Task: estimate the GGA-PBEsol result for ZrCuGe2 (P4/nmm).
Answer: resistivity at 300 K 22.6 μΩ cm

Q: What does GGA-PBEsol give for GaIrMgSr (R3m)?
A: The resistivity at 300 K is 32.0 μΩ cm.